Computed values

Task: estimate the r²SCAN result for ZrIn2BaSe6 (Pnma).
Answer: magnetic moment 0.0 μB per atom